First-principles data

Q: What does HSE06-D3//r2SCAN+rVV10 give for C₂H₄ adsorbed on Si₀.₅Ge₀.₅(100) terminated by OH at every dimer Si and H at every dimer Ge, on alternating sides of the row (coverage 0.82 per nm², reacted: 1 of its C on 1 Si, 1 of its C on 1 Ge, inserted into a surface bond, and in the surface 1 Ge-Si bond opened) (remark: not checked against measurements; one random arrangement of the alloy; other products may be lower)?
A: The reactive adsorption energy from the gas (negative if exothermic) is -1.37 eV.